Simulation summary

At the HSE level, the tantalum silicide Ta$_{2}$Si (I4/mcm) (remark: not checked against measurements) shows a ρ₀λ product along a (constant mean free path approximation) of 18.1 ×10⁻¹⁶ Ω m², a (ρ₀λ)_c, constant mean free path of 14.0 ×10⁻¹⁶ Ω m² and a directionally averaged resistivity–mean free path product, constant-λ approximation of 16.5 ×10⁻¹⁶ Ω m². At the r²SCAN ΔSCF on r²SCAN+rVV10 geometries level, a Hf atom (in a molecule with no bond to the surface; bonded to O and 11 C) of intact adsorbed Hf(MeCp)2Me(OMe) on SiO$_{2}$(101) (α-cristobalite, single SiOH: 4.9 nm⁻²) (at a coverage of 0.61/nm²) (remark: its lab check passed, but had no case like this; its calibration, in a metal, may not carry over; less sure for a transition metal in a compound) shows a Hf 4f7/2 core-level binding energy (CLBE, from the surface's pre-adsorption vacuum level, aligned to one measured peak) of 21.17 eV. At the r²SCAN+rVV10 level, polar orthorhombic (Pca21) Hf0.5Zr0.5O2 ((111) film at -2% biaxial strain, one quasi-random Hf16Zr16O64 cell) (remark: not checked against measurements) shows a mean static k value at fixed strain of 21.7, a static relative permittivity ε$_{r}$ along the film normal at constant strain of 23.0, an average high-frequency dielectric constant ε$_{∞}$ of 4.91, a static relative permittivity ε$_{r}$ along the long axis a at constant strain of 19.0, a static dielectric tensor component ε$_{22}$ at constant strain of 23.1 and a low-frequency dielectric constant along [001], the polar axis, at constant strain of 23.1. At the rev-vdW-DF2 level, CHCHCCHCHO on the (111) surface of copper (remark: this method missed its lab check) shows an E$_{form}$ (ref. CH$_{4}$(g), H$_{2}$O(g), H$_{2}$(g)) of 7.30 eV.